Calculated properties

DFT (r2SCAN) run on ScMnGa in P6₃/mmc, #194 finished: Sc 3d electron count per atom (filled states) = 1.9, occupied Sc 3d band centre relative to EF = -1.68 eV, Mn 3d electron count per atom (filled states) = 5.5, occupied Mn 3d band centre relative to EF = -3.10 eV, Ga 4s electron count per atom (filled states) = 1.3, occupied Ga 4s band centre relative to EF = -6.65 eV
DFT (r2SCAN) run on Y₂CuGa₃ in P3m1, #156 finished: Y 4d electron count per atom (filled states) = 2.1, occupied Y 4d band centre relative to EF = -2.47 eV, Cu 3d electron count per atom (filled states) = 9.7, occupied Cu 3d band centre relative to EF = -3.25 eV, Ga 4s electron count per atom (filled states) = 1.1, occupied Ga 4s band centre relative to EF = -6.88 eV
DFT (r2SCAN) run on Ti5Ge2Sb in I4/mcm finished: Sb 5s electron count per atom (filled states) = 1.5, occupied Sb 5s band centre relative to EF = -10.32 eV, Sb 5p electron count per atom (filled states) = 3.8, occupied Sb 5p band centre relative to EF = -3.70 eV
r2SCAN+U run on Ba4CuRe2O12 in C2/m finished: O 2p electron count per atom (filled states) = 5.0, centroid of the occupied O 2p PDOS (E_VBM = 0) = -2.29 eV
r2SCAN+rVV10 run on Cs2BaUSe4 in P2/m finished: Cs 5p electron count per atom (filled states) = 6.0, centroid of the occupied Cs 5p PDOS (E_VBM = 0) = -9.05 eV, Ba 5p electron count per atom (filled states) = 6.0, centroid of the occupied Ba 5p PDOS (E_VBM = 0) = -12.79 eV, U 6d electron count per atom (filled states) = 2.3, U 5f electron count per atom (filled states) = 2.9
DFT (r2SCAN) run on Mg2TiRh3 in Cmmm finished: Ti 3d electron count per atom (filled states) = 2.7, occupied Ti 3d band centre relative to EF = -2.61 eV, Rh 4d electron count per atom (filled states) = 8.6, occupied Rh 4d band centre relative to EF = -2.48 eV
r2SCAN+U run on CuNiMnO4 in Imma finished: O 2p electron count per atom (filled states) = 5.1, centroid of the occupied O 2p PDOS (E_VBM = 0) = -3.71 eV
r2SCAN+rVV10 run on VO₂F in Pnma, #62 finished: V 3d electron count per atom (filled states) = 2.8, centroid of the occupied V 3d PDOS (E_VBM = 0) = -3.33 eV, O 2p electron count per atom (filled states) = 4.7, centroid of the occupied O 2p PDOS (E_VBM = 0) = -2.23 eV, F 2p electron count per atom (filled states) = 5.4, centroid of the occupied F 2p PDOS (E_VBM = 0) = -2.94 eV